{"formula": "titanium molybdenum nitride (TiMoN₂)", "sg": "P6̄m2, hexagonal", "case": "(112̄0) surface plane, slab thickness = 4.3 Å", "xc": "GGA-PBEsol", "average DOS within approximately ±0.2 eV of the Fermi level [states/eV per atom]": 0.692}
{"formula": "Ni₂PAs", "sg": "P6̄m2, hexagonal", "case": "(112̄0) surface plane, slab thickness = 7.0 Å", "xc": "GGA-PBEsol", "average DOS within approximately ±0.2 eV of the Fermi level [states/eV per atom]": 0.598}
{"formula": "copper selenide (CuSe)", "sg": "Pmmn, orthorhombic", "case": "2D slab, 4 monolayers", "xc": "r2SCAN+rVV10", "average DOS within approximately ±0.2 eV of the Fermi level [states/eV per atom]": 0.419}
{"formula": "Ni-Cu compound Ni₂Cu₅", "sg": "C2/m, monoclinic", "case": "(100) surface plane, slab thickness = 8.2 Å", "xc": "vdW-DF-C09", "average DOS within approximately ±0.2 eV of the Fermi level [states/eV per atom]": 0.673}